Calculated properties

| Crystal | Symmetry | Case | Theory | Remark | Result |
|---|---|---|---|---|---|
| MnP-type NiSi (101) twin boundary with B in place of Si | - | 0.99 solutes per nm² of boundary | LAK + Landauer transport | the same calculation in r2SCAN missed its lab check on pure metals' clean boundaries; a lower structure may exist; may not be converged | specific resistance added to the clean boundary's 0.17 fΩ m²; specific resistance 1.92 fΩ m²; mean electron reflection probability 54.3 %; Landauer conductance per area 0.2825 ×10¹⁵ S/m² |
| amorphous In-Ga-Zn oxide (In:Ga:Zn = 5:1:6) | - | Zn atom (neighbours O at 1.90, 1.93 and 1.93 Å; H at 1.71 Å; nearest metal In at 2.95 Å; 1.71 Å from the defect) at an O vacancy holding one H (charge -1; as H on metal; the missing O was bonded to 2 In and 2 Zn; nearest metals Zn at 1.9 Å, In at 2.1 Å, In at 2.1 Å, Zn at 2.5 Å and In at 3.2 Å) | r2SCAN ΔSCF | not checked against measurements; a learned potential made the glass; it may ionize in a larger cell; metals trap two of the electrons, and in HSE06 such forms are almost never as stable as charge +1; without the cell's charged background, about 0.2 eV higher per unit of positive charge | core-level Zn 2p binding-energy shift (relative to its element's mean in the defect-free film) 0.35 eV |
| CH<sub>3</sub>CHNCH<sub>3</sub> on the mixed aluminum/iridium-terminated IrAl (110) surface | - | - | rev-vdW-DF2 | this method missed its lab check | adsorption energy (negative if bound) -1.48 eV; formation energy (against CH4(g), NH3(g) and H2(g)) 1.98 eV |
| GaN(0001), with three F for every four top Ga atoms | - | reaction Ga(CH3)* + F* + CH4(g) → Ga(CH3)2* + HF(g) at a top Ga atom (originally bonded to 3 N and 3 F), 1.40 nm² cell | ωB97M-V//r2SCAN+rVV10 | not checked against measurements; a state may be metastable; the polar slab has an unscreened field | reaction energy of the ligand's uptake 3.47 eV |
| one Kr atom on free-standing graphene with a ten-atom hole (two fused rings) whose 8 rim atoms each carry one H | - | - | transition-state theory on rev-vdW-DF2 on r2SCAN+rVV10 geometries | not checked against measurements; rough, by a factor of ten or more; no tunnelling | log10 of the rate of crossing the barrier through the sheet in s⁻¹ (per opening, from the gas at 1 bar, 25 °C) 0.2; log10 of the rate of crossing the barrier through the sheet in s⁻¹ (per opening, from the gas at 1 bar, 400 °C) 3.6 |
| a-In-Ga-O (cation ratio In:Ga = 1:2) | - | O atom (bonded to 2 In and 2 Ga at 1.91 to 2.28 Å), no defects, quench #2 | r²SCAN | such values missed their lab check; a learned potential made the glass | quadrupole coupling C_Q of ¹⁷O 2.34 MHz; field-gradient asymmetry η 0.41 |
| homogeneous gas reaction in which RuOF<sub>4</sub> and Si<sub>2</sub>H<sub>6</sub> swap ligands to yield RuH(O)F<sub>3</sub> and SiH<sub>3</sub>SiH<sub>2</sub>F | - | - | CCSD(T)//ωB97X-D3(BJ) | not checked against measurements; a species has a lower, rearranged form | reaction enthalpy at 298 K -160.2 kJ/mol |
| antiparallel SnS<sub>2</sub> bilayer undergoing an interlayer translation from the AbC AcB to the AbC BaC registry | - | under a normal load of 1 GPa, stacking sequence read from the bottom, uppercase = anion | r2SCAN+rVV10 | not checked against measurements | energy of a shear domain wall (Frenkel-Kontorova model) 0.915 eV/nm; energy of a tensile domain wall (Frenkel-Kontorova model) 1.488 eV/nm; width of a tensile domain wall (Frenkel-Kontorova model) 5.07 nm |
| removal of one iodine atom from an isolated OsI<sub>2</sub> molecule to leave OsI | - | - | B2GP-PLYP-D3(BJ)//ωB97X-D3(BJ) | not checked against measurements; includes a large, rough spin-orbit shift | bond dissociation energy at 0 K 3.08 eV |
| CH<sub>2</sub>CHCHC adsorbed on CsCl-type RuSi(110) with Ru/Si termination | - | - | rev-vdW-DF2 | this method missed its lab check | formation energy (against CH4(g) and H2(g)) 4.42 eV |
| O-covered Mo(110) (0.50 ML, threefold sites, 2×1) | - | surface Mo atom (bonded to 2 O and 10 Mo, and to N of the adsorbate; 1.1 Å below the adsorbate-free surface's top heavy atom) beside intact adsorbed Zr(NMe2)4, surface concentration Γ = 0.89 nm⁻² | PBEsol ΔSCF on r2SCAN+rVV10 geometries | its lab check passed, but had no case like this; partly dissociated, with a bond stretched by over 18% | core-level Mo 3d5/2 binding energy (from the Fermi level, calibrated to one measured line) 228.34 eV; core-level Mo 3d5/2 binding-energy shift (relative to the substrate's own line) 0.44 eV |
| α-cristobalite SiO<sub>2</sub>(101) surface with 4.9 single silanol groups per nm² | - | band of the bend of CH bonded to two C and Ru (mixed with the skeletal bend at CH bonded to two C and Ru; the 5th highest in wavenumber of 5 such; 6 modes per cell) at the reacting site after the step O-H* + Ru(EtCp)(dmpd) → O-Ru(EtCp)* + Hdmpd (dmpd = 2,4-dimethylpentadienyl), A<sub>cell</sub> = 1.6 nm² | rev-vdW-DF2 | not checked against measurements; the product may have lower forms | infrared intensity (per cell, field normal to the surface) 48 km/mol |
| gaseous GaH3(PMe3) | - | name: trihydrido(trimethylphosphine)gallium | PBE0-D3(BJ)//ωB97X-D3(BJ) | not checked against measurements | vertical ionization energy 9.24 eV; adiabatic ionization energy (the cation is in loosely held pieces) 7.43 eV |
| monoclinic (P21/c) HfO2 with Cr on 12.5% of the cation sites and compensating vacancies on 3.12% of the O sites | - | stress-free, one quasi-random Hf28Cr4O62 cell | r2SCAN+rVV10 | not checked against measurements | Hill bulk modulus 208 GPa; Hill shear modulus 97 GPa |
| an extra Zn atom in amorphous LaAlO3 | - | charge +2, mean over cells | r2SCAN+rVV10 on r2SCAN geometries | not checked against measurements; a learned potential made the glass; a lower path may be missing | barrier to migrate 10 Å from its lowest site 2.54 eV |
| gas-phase dissociative ionization e⁻ + CuH(hfac) → Cu(hfac)⁺ + H + 2 e⁻ | - | hfac: hexafluoroacetylacetonato | ωB97M-V//ωB97X-D3(BJ) | not checked against measurements | thermochemical threshold energy at 0 K 10.63 eV |
| gas-phase dissociation GaF3(PMe3)⁻ (in loosely held pieces) → GaF2(PMe3)⁻ (as loosely held pieces) + F | - | - | ωB97M-V//ωB97X-D3(BJ) | not checked against measurements | dissociation energy at 0 K 4.01 eV |
| W-doped InGaZnO<sub>4</sub> (R3m, 25% of Ga sites substituted, 3.1×10²¹ cm⁻³) | - | Ga and Zn ordered into separate layers, periodic C<sub>1h</sub> impurity centers in the neutral charge state, lattice vectors from r2SCAN before doping, SOC off | HSE06 on r2SCAN geometries | not checked against measurements; another form is close in energy, and other methods may prefer it; dopant states pin the Fermi level, so the carrier count is an estimate | Fermi level above the conduction band edge 0.847 eV |
| β-Si<sub>3</sub>N<sub>4</sub>(0001) surface with 6.0 NH<sub>2</sub>/nm² and 6.0 NH/nm² | - | reaction N-Zr(NMe2)3* + NH3 → N-Zr(NH2)(NMe2)2* + HNMe2 (co-reactant's ligand exchange; following N-H* + Zr(NMe2)4 → N-Zr(NMe2)3* + HNMe2; the grafted Zr is bonded to one NH and one NH2 of the surface), lateral cell area of 1.50 nm² | rev-vdW-DF2//r2SCAN+rVV10 | r2SCAN+rVV10 missed its lab check on barriers; the saddle covers only part of the step | activation barrier (from the adsorbed state) 0.93 eV; transition-state energy (relative to the separated reactants) 0.29 eV; reverse barrier (from the adsorbed products) 0.67 eV |
| PbHfO<sub>3</sub> in its defect-pyrochlore form | - | zero applied stress | HSE06 on r2SCAN+rVV10 geometries | not checked against measurements; the defect-pyrochlore cell's phonons weren't tested | energy relative to the perovskite phase 416.2 meV per formula unit |
| perovskite (CaTiO<sub>3</sub>)_8 cell with 1 O missing and Al occupying 2 of the Ti positions | - | lowest-energy configuration found, zero stress, space group P1, pseudocubic axes a ≤ b ≤ c, single-domain response at 0 K and constant strain | DFT-LDA | the same calculation in r2SCAN+rVV10 missed its lab check; the cell is polar, so this may be a frozen ferroelectric's response; r2SCAN+rVV10 overestimates undoped CaTiO3's permittivity | mean static permittivity 87.3; static permittivity along a 52.4; static permittivity along b 61.2; static permittivity along c 148 |
| gaseous WF3 | - | - | ωB97M(2)//PBE0-D3(BJ) | - | energy of the broken-symmetry doublet relative to the quartet 17.0 kJ/mol |
| bare Cu(111) | - | ordered monolayer of the alkyne C14H26 (R-C≡CH → RCC* + ½ H2, R = dodecyl), 4.55 molecules per nm², 1 per cell | BEEF-vdW on rev-vdW-DF2 geometries | this kind of calculation missed its lab check; such changes were mostly too negative | change in work function on coating -1.88 eV |
| gaseous AlMe3(SMe2) | - | name: (dimethyl sulfide)trimethylaluminium | CCSD(T)//ωB97X-D3(BJ) | not checked against measurements | vertical ionization energy 9.11 eV; adiabatic ionization energy 8.01 eV; adiabatic electron affinity (the anion is in loosely held pieces) 0.39 eV; anion vertical detachment energy (the anion is in loosely held pieces) 3.76 eV |
| uncovered monoclinic HfO<sub>2</sub> (-111) | - | reaction Hf(CH3COO)2* + CH3COOH(g) → Hf(CH3COO)3* + H* (on O) at a top Hf atom (originally bonded to 6 O), A = 1.31 nm² per surface cell | rev-vdW-DF2//r2SCAN+rVV10 | not checked against measurements; a state may be metastable | reaction energy of the ligand's uptake -1.69 eV |
| gas-phase DEA reaction CHFI<sub>2</sub> + e⁻ → CHFI + I⁻ | - | - | ωB97M-V//ωB97X-D3(BJ) | not checked against measurements | thermochemical threshold energy at 0 K -0.89 eV |
| a regular In-O bond near the interface of amorphous SiO2 on amorphous InGaZnO4 (model 2) | - | 0.4 Å into the amorphous SiO2 from interface 1, total charge 0, reaction: among the atoms of In-O + H2, a step that breaks H-H and forms In-H and O-H | r2SCAN + transition-state theory with a kT/h prefactor | one path at one site in one model; a more direct path may be much lower; not checked against measurements | log10 of the zero-point-corrected forward rate per second (at 125 °C) -7.0; log10 of the zero-point-corrected forward rate per second (at 400 °C) 1.4 |
| thermal atomic layer deposition of Rh on Rh(111) using RhF<sub>6</sub>, HI and H<sub>2</sub>, pulsed in that order | - | doses: 10 Pa for 2 s then 100 Pa for 10 s then 100 Pa for 10 s, with 5 s purges | a mean-field microkinetic model on optB88-vdW//rev-vdW-DF2 (worse than guessing on published processes) | this model missed its lab check; saturation is unsure, as dense layers rebuild the surface; no growth of Rh; that may be false, as this functional puts deposition too far uphill; the outcome rests on a by-product's vapour pressure, which is very unsure; a gap in growth may be false, as a full layer can jam in the model | net Rh growth per cycle (200 °C) 0.059 atoms/nm² |
| a-InGaZnO (In:Ga:Zn = 1:2:1) with one O atom replaced by N | - | on a host O site, original nearest neighbours Ga (1.82 Å), Ga (1.90 Å) and In (2.20 Å) | HSE | a learned potential made the glass; not checked against measurements, and a related check on crystals missed; one site in one model | transition level above valence band (+1/-1) 1.73 eV |
| rhombohedral GaInZnO<sub>4</sub> | R3m | Er incorporated on the Ga sublattice | HSE | a further charge may be stable | only stable charge 0.00 e |
| Al(acac) adsorbed on Al/Sc-terminated Al3Sc(111) | - | acac: acetylacetonate | rev-vdW-DF2 | - | shortest bond from adsorbate Al to surface Al 2.58 Å; shortest bond from adsorbate Al to surface Sc 2.98 Å; shortest bond from adsorbate O to surface Sc 2.31 Å; longest C-C bond length within the adsorbate 1.49 Å; longest Al-O bond length within the adsorbate 1.90 Å; longest C-O bond length within the adsorbate 1.32 Å |
| gas-phase reaction Ru(allyl)2(cod) + NH3 → Ru(allyl)(NH2)(cod) + propene | - | cod: 1,5-cyclooctadiene | transition-state theory on CCSD(T)//PBE0-D3(BJ) | not checked against measurements; the barrier from the reactants' complex may be much higher | log10 of the rate per molecule in s⁻¹ under 100 Pa of the co-reactant (200 °C) -15.0; log10 of the rate per molecule in s⁻¹ under 100 Pa of the co-reactant (300 °C) -11.9; log10 of the rate per molecule in s⁻¹ under 100 Pa of the co-reactant (400 °C) -9.6 |